First-principles data

Crystal; Space group; Functional; Result
TiTaMoRu; F-43m; r2SCAN meta-GGA; "Ti 3d orbital occupancy per atom 2.8; centroid of the occupied Ti 3d PDOS (E_F = 0) -1.82 eV; Ta 5d orbital occupancy per atom 3.9; centroid of the occupied Ta 5d PDOS (E_F = 0) -2.46 eV; Mo 4d orbital occupancy per atom 5.5; centroid of the occupied Mo 4d PDOS (E_F = 0) -1.85 eV"
Mn₅Ru₆Ga; Cmmm, #65; r2SCAN meta-GGA; "Ga 4p orbital occupancy per atom 2.4; centroid of the occupied Ga 4p PDOS (E_F = 0) -3.63 eV"
C₂₇H₂₉NO₆S; P1, #1; r2SCAN+rVV10; "C 2p orbital occupancy per atom 2.8; normalized first moment of the occupied C 2p projected density of states about the VBM -4.94 eV; H 1s orbital occupancy per atom 0.7; normalized first moment of the occupied H 1s projected density of states about the VBM -5.58 eV; O 2p orbital occupancy per atom 4.5; normalized first moment of the occupied O 2p projected density of states about the VBM -3.79 eV"
TaNiGe; Pnma; r2SCAN meta-GGA; "Ge 4p orbital occupancy per atom 3.2; centroid of the occupied Ge 4p PDOS (E_F = 0) -4.36 eV"
La₆Ga₁₁NbO₂₈; C2, #5; r2SCAN meta-GGA; "La 5d orbital occupancy per atom 1.1; normalized first moment of the occupied La 5d projected density of states about the VBM -2.25 eV; La 4f orbital occupancy per atom 0.2; normalized first moment of the occupied La 4f projected density of states about the VBM -1.45 eV; Ga 4s orbital occupancy per atom 0.5; normalized first moment of the occupied Ga 4s projected density of states about the VBM -5.08 eV"
NbMoRh₆; P4/mmm, #123; r2SCAN meta-GGA; "Nb 4d orbital occupancy per atom 4.0; centroid of the occupied Nb 4d PDOS (E_F = 0) -3.45 eV; Mo 4d orbital occupancy per atom 5.0; centroid of the occupied Mo 4d PDOS (E_F = 0) -3.52 eV; Rh 4d orbital occupancy per atom 8.2; centroid of the occupied Rh 4d PDOS (E_F = 0) -3.27 eV"
RbCaInCl6; P-31c; r2SCAN+rVV10; "Rb 4p orbital occupancy per atom 6.0; normalized first moment of the occupied Rb 4p projected density of states about the VBM -7.93 eV; In 5s orbital occupancy per atom 0.8; normalized first moment of the occupied In 5s projected density of states about the VBM -5.50 eV; In 5p orbital occupancy per atom 1.4; Cl 3p orbital occupancy per atom 5.6"
C₇H₄NO₄Rh; P2₁/c, #14; r2SCAN+rVV10; "N 2p orbital occupancy per atom 2.3; normalized first moment of the occupied N 2p projected density of states about the VBM -6.93 eV; H 1s orbital occupancy per atom 0.6; normalized first moment of the occupied H 1s projected density of states about the VBM -6.82 eV; Rh 4d orbital occupancy per atom 7.8; normalized first moment of the occupied Rh 4d projected density of states about the VBM -3.15 eV"
rock-salt CsCl; -; r2SCAN+rVV10; "Cs 5p orbital occupancy per atom 6.0; normalized first moment of the occupied Cs 5p projected density of states about the VBM -5.80 eV; Cl 3p orbital occupancy per atom 5.8; normalized first moment of the occupied Cl 3p projected density of states about the VBM -0.26 eV"
Pt(NH3)2Cl2; P4/mnc; r2SCAN+rVV10; "Cl 3p orbital occupancy per atom 5.5; normalized first moment of the occupied Cl 3p projected density of states about the VBM -4.27 eV"
C₃H₄CuN₃S; P2₁/c, #14; r2SCAN+rVV10; "Cu 3d orbital occupancy per atom 9.8; normalized first moment of the occupied Cu 3d projected density of states about the VBM -1.15 eV; C 2p orbital occupancy per atom 2.4; normalized first moment of the occupied C 2p projected density of states about the VBM -7.15 eV; N 2p orbital occupancy per atom 3.1; normalized first moment of the occupied N 2p projected density of states about the VBM -6.24 eV"
ZrRh5Zn2; I4/mmm; r2SCAN meta-GGA; "Zr 4d orbital occupancy per atom 2.9; centroid of the occupied Zr 4d PDOS (E_F = 0) -2.85 eV; Rh 4d orbital occupancy per atom 8.4; centroid of the occupied Rh 4d PDOS (E_F = 0) -2.45 eV; Zn 3d orbital occupancy per atom 10; centroid of the occupied Zn 3d PDOS (E_F = 0) -7.01 eV"
Mg₁₅Ti; P6̄m2, #187; r2SCAN meta-GGA; "Ti 3d orbital occupancy per atom 3.3; centroid of the occupied Ti 3d PDOS (E_F = 0) -0.83 eV"
LaPdCuAl₅; Imm2, #44; r2SCAN meta-GGA; "La 5d orbital occupancy per atom 2.2; centroid of the occupied La 5d PDOS (E_F = 0) -2.43 eV; La 4f orbital occupancy per atom 0.2; centroid of the occupied La 4f PDOS (E_F = 0) -1.65 eV; Pd 4d orbital occupancy per atom 9.3; centroid of the occupied Pd 4d PDOS (E_F = 0) -4.50 eV"
YRh₃Si₂; Imma, #74; r2SCAN meta-GGA; "Y 4d orbital occupancy per atom 1.9; centroid of the occupied Y 4d PDOS (E_F = 0) -2.86 eV; Rh 4d orbital occupancy per atom 8.4; centroid of the occupied Rh 4d PDOS (E_F = 0) -3.13 eV; Si 3p orbital occupancy per atom 2.7; centroid of the occupied Si 3p PDOS (E_F = 0) -4.34 eV"
Zr₆PdAs₂; P6̄2m, #189; r2SCAN meta-GGA; "Zr 4d orbital occupancy per atom 3.1; centroid of the occupied Zr 4d PDOS (E_F = 0) -1.76 eV; Pd 4d orbital occupancy per atom 9.0; centroid of the occupied Pd 4d PDOS (E_F = 0) -4.36 eV; As 4s orbital occupancy per atom 1.5; centroid of the occupied As 4s PDOS (E_F = 0) -11.63 eV"
Rb₂CrH₅; P4/mmm, #123; r2SCAN meta-GGA; "Rb 4p orbital occupancy per atom 6.0; normalized first moment of the occupied Rb 4p projected density of states about the VBM -9.94 eV; Cr 3d orbital occupancy per atom 4.8; normalized first moment of the occupied Cr 3d projected density of states about the VBM -0.64 eV; H 1s orbital occupancy per atom 1.4; normalized first moment of the occupied H 1s projected density of states about the VBM -1.43 eV"
Ba₃SrPa₂N₆; C2/m, #12; r2SCAN meta-GGA; "Ba 5p orbital occupancy per atom 5.9; normalized first moment of the occupied Ba 5p projected density of states about the VBM -13.06 eV; Pa 6d orbital occupancy per atom 2.1; normalized first moment of the occupied Pa 6d projected density of states about the VBM -2.55 eV; Pa 5f orbital occupancy per atom 1.6; normalized first moment of the occupied Pa 5f projected density of states about the VBM -1.46 eV"
AgZn₆Ga₂; Immm, #71; r2SCAN meta-GGA; "Ga 4p orbital occupancy per atom 3.5; centroid of the occupied Ga 4p PDOS (E_F = 0) -3.33 eV"
CsRuCl₆; R3̄m, #166; r2SCAN+rVV10; "Cs 5p orbital occupancy per atom 6.0; normalized first moment of the occupied Cs 5p projected density of states about the VBM -6.22 eV; Ru 4d orbital occupancy per atom 6.0; normalized first moment of the occupied Ru 4d projected density of states about the VBM -3.87 eV; Cl 3p orbital occupancy per atom 5.3; normalized first moment of the occupied Cl 3p projected density of states about the VBM -1.83 eV"
C₁₀H₂₂N₄O₁₀; C2, #5; r2SCAN+rVV10; "C 2p orbital occupancy per atom 2.4; normalized first moment of the occupied C 2p projected density of states about the VBM -4.88 eV; H 1s orbital occupancy per atom 0.5; normalized first moment of the occupied H 1s projected density of states about the VBM -7.03 eV; O 2p orbital occupancy per atom 4.8; normalized first moment of the occupied O 2p projected density of states about the VBM -2.96 eV"
Sr₂Pb₂Cu₂RuO₈Cl; P4/mmm, #123; r2SCAN+U; "Pb 6s orbital occupancy per atom 1.8; normalized first moment of the occupied Pb 6s projected density of states about the VBM -5.90 eV; Pb 6p orbital occupancy per atom 1.1; normalized first moment of the occupied Pb 6p projected density of states about the VBM -3.00 eV; Cu 3d orbital occupancy per atom 9.2; normalized first moment of the occupied Cu 3d projected density of states about the VBM -3.53 eV"
Cs2RbVOF5; I4mm; r2SCAN+U; "O 2p orbital occupancy per atom 4.8; normalized first moment of the occupied O 2p projected density of states about the VBM -2.96 eV; F 2p orbital occupancy per atom 5.7; normalized first moment of the occupied F 2p projected density of states about the VBM -4.01 eV"
BaRhSn; C2/m, #12; r2SCAN meta-GGA; "Ba 5p orbital occupancy per atom 6.0; centroid of the occupied Ba 5p PDOS (E_F = 0) -13.58 eV; Rh 4d orbital occupancy per atom 8.6; centroid of the occupied Rh 4d PDOS (E_F = 0) -1.91 eV; Sn 5s orbital occupancy per atom 1.6; centroid of the occupied Sn 5s PDOS (E_F = 0) -7.24 eV"
C₆H₄Ag₂AsNO₆; P2₁, #4; r2SCAN+rVV10; "H 1s orbital occupancy per atom 0.6; normalized first moment of the occupied H 1s projected density of states about the VBM -7.21 eV"
Y₄PdPt₂; R3̄m, #166; r2SCAN meta-GGA; "Y 4d orbital occupancy per atom 2.0; centroid of the occupied Y 4d PDOS (E_F = 0) -2.50 eV; Pd 4d orbital occupancy per atom 9.3; centroid of the occupied Pd 4d PDOS (E_F = 0) -3.45 eV; Pt 5d orbital occupancy per atom 9.0; centroid of the occupied Pt 5d PDOS (E_F = 0) -3.82 eV"
V₅Ge₂Si; I4/mcm, #140; r2SCAN meta-GGA; "V 3d orbital occupancy per atom 4.0; centroid of the occupied V 3d PDOS (E_F = 0) -1.83 eV; Ge 4s orbital occupancy per atom 1.4; centroid of the occupied Ge 4s PDOS (E_F = 0) -9.61 eV; Ge 4p orbital occupancy per atom 3.1; centroid of the occupied Ge 4p PDOS (E_F = 0) -3.65 eV"
KAuS5; Ibam; r2SCAN meta-GGA; "K 3p orbital occupancy per atom 6.0; normalized first moment of the occupied K 3p projected density of states about the VBM -13.24 eV; Au 5d orbital occupancy per atom 9.6; normalized first moment of the occupied Au 5d projected density of states about the VBM -2.84 eV; S 3p orbital occupancy per atom 4.3; normalized first moment of the occupied S 3p projected density of states about the VBM -3.34 eV"
C₁₂H₃₈CuO₁₄S₈; P1̄, #2; r2SCAN+rVV10; "O 2p orbital occupancy per atom 4.9; normalized first moment of the occupied O 2p projected density of states about the VBM -4.09 eV; S 3p orbital occupancy per atom 2.3; normalized first moment of the occupied S 3p projected density of states about the VBM -5.52 eV"
ZnIn2Ga6; P2/m; r2SCAN meta-GGA; "Ga 4s orbital occupancy per atom 1.2; centroid of the occupied Ga 4s PDOS (E_F = 0) -5.61 eV; Ga 4p orbital occupancy per atom 2.0; centroid of the occupied Ga 4p PDOS (E_F = 0) -3.94 eV"
La₃ZnIn; Cmcm, #63; r2SCAN meta-GGA; "La 5d orbital occupancy per atom 2.3; centroid of the occupied La 5d PDOS (E_F = 0) -1.35 eV; La 4f orbital occupancy per atom 0.1; centroid of the occupied La 4f PDOS (E_F = 0) -0.81 eV; Zn 3d orbital occupancy per atom 10; centroid of the occupied Zn 3d PDOS (E_F = 0) -7.16 eV"
CaRhZnGe2; I-4m2; r2SCAN meta-GGA; "Rh 4d orbital occupancy per atom 8.5; centroid of the occupied Rh 4d PDOS (E_F = 0) -2.53 eV; Zn 3d orbital occupancy per atom 9.9; centroid of the occupied Zn 3d PDOS (E_F = 0) -7.75 eV; Ge 4s orbital occupancy per atom 1.5; centroid of the occupied Ge 4s PDOS (E_F = 0) -9.16 eV"